crystal; system; functional; remark; (0/-1) charge transition level above the VBM of 4H-SiC [eV]; ε(0/-1) relative to the conduction band minimum of 4H-SiC, measured downward [eV]; thermodynamic transition level ε(0/-1) relative to the valence band maximum of amorphous SiO2 [eV]; separation between the amorphous SiO2 conduction-band edge and the 0/-1 trap level, E_C − E_t [eV]; (-1/-2) charge transition level above the VBM of 4H-SiC [eV]; ε(-1/-2) relative to the conduction band minimum of 4H-SiC, measured downward [eV]
interstitial C near the interface of nitrided SiO2 on 4H-SiC(11-20); depth 0.9 Å on the 4H-SiC side of interface 2, 1-C/2-Si bonded at q = +2, 4-fold Si bonded at q = -2; hybrid DFT (HSE06); "one site in one model; a metastable level; the defect moves or rebonds away from this site; not converged with the cell's size; this method missed its lab check"; 2.52; 0.62; 5.11; 2.36; 1.96; 1.18